formula; symmetry; method; lowest photon energy with direct absorption coefficient α_dir ≥ 1 μm⁻¹ [eV]; computed absorption onset energy minus bandgap [eV]; lowest photon energy with direct absorption coefficient α_dir ≥ 10 μm⁻¹ [eV]; direct optical absorption coefficient α at λ = 589 nm [per μm]; photovoltaic efficiency limit of a 0.5 μm film from direct optical transitions [%]
triclinic C26H36NiO4P2; P-1, No. 2; r2SCAN+rVV10 shifted to the HSE06 gap; 3.74; 0.46; 3.80; 0.00; 0.7
monoclinic SrPbSiS4; P21/m, No. 11; r2SCAN+rVV10 shifted to the HSE06 gap; 3.39; 0.33; 3.70; 0.00; 2.0